DFT results

* HfTi2VSi8 (P1, No. 1), neutral vanadium-on-silicon antisite (next to 2 Hf, 2 Si and 4 Ti), pure-element reservoirs, 36-atom supercell: HSE06 (remark: doubtful: it includes the strain energy of another functional's geometry) ΔEf 0.78 eV
* low quartz (silica), neutral oxygen vacancy, 27-atom supercell, O-rich conditions: MACE-MPA-0 (machine-learned potential) ΔEf 6.00 eV
* Sr3Pt4Ga7 (P-1), neutral Ga vacancy (5-fold site), 28-atom cell, from the pure elements: r²SCAN ΔEf 1.24 eV
* Ba2HgSb2 (Cmc2_1, No. 36), neutral mercury vacancy, pure-element reservoirs, 30-atom supercell: r2SCAN+rVV10 (remark: doubtful: it includes the strain energy of another functional's geometry) ΔEf 1.74 eV
* Na3BrI2 (Immm, No. 71), neutral sodium vacancy (site 2 of 2), pure-element reservoirs, 30-atom supercell: LDA (remark: doubtful: it includes the strain energy of another functional's geometry) ΔEf 3.96 eV
* Co2GaGe (Fm-3m, No. 225), neutral germanium vacancy, pure-element reservoirs, 32-atom supercell: BEEF-vdW (remark: doubtful: it includes the strain energy of another functional's geometry) ΔEf 0.74 eV
* Bi2S3 (P-1), neutral Bi vacancy (site 1 of 3), 30-atom cell, Bi-rich: OFR2 (remark: doubtful: it includes the strain energy of another functional's geometry) ΔEf 2.85 eV
* SrSbAsO6 (P312, No. 149), neutral native arsenic interstitial, pure-element reservoirs, 27-atom supercell: r²SCAN (remark: doubtful) ΔEf 4.63 eV
* Ti5Mn4Co (P4/mmm, No. 123), neutral titanium vacancy (site 2 of 3), pure-element reservoirs, 40-atom supercell: MACE-MPA-0 (machine-learned potential) ΔEf 3.70 eV
* YAu2Al2 (I4/mmm), neutral Y vacancy, 25-atom cell, from the pure elements: r²SCAN ΔEf 3.92 eV
* Zr2TiGeO8 (C222), neutral Zr-on-Ti antisite, 48-atom cell, from the pure elements: mBEEF (remark: doubtful: it includes the strain energy of another functional's geometry) ΔEf -1.12 eV
* Cs2AgFeCl6 (Fm-3m), neutral Cl vacancy, 40-atom cell, from the pure elements: MACE-MPA-0 (machine-learned potential) (remark: not the ground state) ΔEf 1.04 eV
* Ti3MoSi4 (Cmc21), neutral B interstitial, 32-atom cell, from the pure elements: r²SCAN ΔEf 1.14 eV
* MgNiO3 (R-3, No. 148), neutral magnesium-on-nickel antisite, pure-element reservoirs, 40-atom supercell: LDA (remark: doubtful: it includes the strain energy of another functional's geometry) ΔEf -0.87 eV
* Hf2Pd9Sn (P4/mmm, No. 123), neutral hafnium-on-palladium antisite (site 4 of 4), pure-element reservoirs, 24-atom supercell: r²SCAN ΔEf 1.14 eV
* In2Ga2PAs3 (C2), neutral Ga vacancy, 32-atom cell, from the pure elements: r2SCAN+SOC (remark: doubtful: it includes the strain energy of another functional's geometry) ΔEf 3.92 eV
* MgGa2SnN4 (Pm, No. 6), neutral gallium vacancy (site 2 of 2), pure-element reservoirs, 32-atom supercell: PBEsol ΔEf 7.36 eV
* LaY3Te4 (Cmmm), neutral La vacancy, 32-atom cell, from the pure elements: PBEsol ΔEf 1.03 eV
* TiMo2Ge6 (C222, No. 21), neutral titanium-on-germanium antisite (next to 5 Ge, 2 Mo and 3 Ti), pure-element reservoirs, 36-atom supercell: PBEsol ΔEf -0.03 eV
* ordered SrPd2P1.5Sb0.5 (P-4m2, No. 115), neutral palladium vacancy (site 3 of 3), pure-element reservoirs, 30-atom supercell: vdW-DF2 (remark: doubtful: it includes the strain energy of another functional's geometry) ΔEf 0.02 eV
* NiAg2Zn5 (I4/mmm, No. 139), neutral zinc vacancy (13-fold site), pure-element reservoirs, 32-atom supercell: r²SCAN ΔEf 0.08 eV
* Ta2Nb6AsP7 (Pm), neutral P vacancy (site 1 of 7), 32-atom cell, from the pure elements: OFR2 (remark: doubtful: it includes the strain energy of another functional's geometry) ΔEf 4.35 eV
* V3P (Pm-3n, No. 223), neutral vanadium vacancy, 32-atom supercell, V-rich conditions: r2SCAN-L (remark: doubtful: it includes the strain energy of another functional's geometry) ΔEf 2.06 eV
* ordered Sr0.5Ca0.5IrSi (P4mm, No. 99), neutral silicon vacancy (site 1 of 2), pure-element reservoirs, 24-atom supercell: r²SCAN ΔEf 3.17 eV